First-principles data

| Compound | Space group | System | Theory | Remark | Result |
|---|---|---|---|---|---|
| 2H-WS₂ | P6₃/mmc | P substituting for W | DD-RSH-CAM | this method missed its lab check | E(0/-1) - E_VBM 0.35 eV; E_CBM - E(0/-1) 1.27 eV |
| GaAl₇N₈ | Cm | Mo substituting for Al, ordered compound, not a random alloy, Wyckoff site 4b, 4 × N at d_avg = 1.89 Å | r2SCAN with HSE06 band edges | less sure for a partly filled d or f shell; the host's gap may be too narrow | E(+2/+1) - E_VBM 1.76 eV; E_CBM - E(+2/+1) 3.46 eV; E(+1/0) - E_VBM 3.87 eV; E_CBM - E(+1/0) 1.35 eV; E(0/-1) - E_VBM 4.48 eV; E_CBM - E(0/-1) 0.75 eV |
| β-Ga₂O₃ | C2/m | As substituting for O, O site type: 4 × Ga at mean 2.01 Å, spin polarization 0 μB at q = +5 and 1 μB at q = +4 | HISS | it has rearranged away from the named sites; the same atoms are lower as another defect; one charge is never the lowest (negative U); an unsure charge correction; this method missed its lab check | E(+5/+4) - E_VBM 3.08 eV; E_CBM - E(+5/+4) 2.31 eV |
| Al on Sn's site in free-standing monolayer 1T-SnSe2 | - | - | r2SCAN+rVV10 + spin-orbit coupling | such values missed their lab check | E(+2/+1) - E_VBM -0.38 eV; E_CBM - E(+2/+1) 1.46 eV; ε(+2/+1) − E_vac -6.68 eV; E(+1/-1) - E_VBM 0.32 eV; E_CBM - E(+1/-1) 0.75 eV; ε(+1/-1) − E_vac -5.97 eV |
| wurtzite GaN | - | Ge substituting for Ga neighboring a H interstitial, spin magnetic moments of 1 and 0 μB in charge states +1 and 0, respectively, metastable in charge state +1 | HISS | one charge is never the lowest (negative U); the pair isn't bound at some charges; this method missed its lab check | E(+1/0) - E_VBM 1.67 eV; E_CBM - E(+1/0) 2.39 eV |
| Si-I | - | substitutional As neighboring a native Si interstitial, most stable geometry for each charge state | DD-r2SCAN | the pair may not be bound | E(+3/+1) - E_VBM 0.13 eV; pressure coefficient of the (+3/+1) charge transition level with respect to the valence band edge 5 meV/GPa; ∂(E_CBM − ε(+3/+1))/∂P -22 meV/GPa |
| sinoite (Si₂ON₂) | - | Mg interstitial | DD-RSH-CAM | a lower state may be missing; the carriers may be the host's own; the host's gap may be too wide; this method missed its lab check | E(+2/0) - E_VBM 5.50 eV; E_CBM - E(+2/0) 2.61 eV |
| C_Sn point defect in suspended monolayer 1T-SnS₂ | - | - | rev-vdW-DF2 | one charge is never the lowest in HSE06 (negative U); such values missed their lab check | E(+2/+1) - E_VBM 0.29 eV; E_CBM - E(+2/+1) 1.19 eV; ε(+2/+1) − E_vac -6.65 eV; E(+1/0) - E_VBM 0.27 eV; E_CBM - E(+1/0) 1.21 eV; ε(+1/0) − E_vac -6.67 eV |